DFT results

Formula, System, Theory, Remark, ¹⁷O quadrupolar coupling constant C_Q [MHz]
amorphous InGaZnO4 with a low mass density of 4.75 g cm⁻³, "O atom (bonded to 2 In and 2 Zn; 3.26 Å from the defect) at interstitial H (charge +1; as a hydroxyl; nearest metals Zn at 2.5 Å, In at 2.6 Å, Zn at 2.6 Å, In at 2.8 Å and In at 3.0 Å)", HSE06 on r2SCAN geometries, such values missed their lab check; a learned potential made the glass, -1.45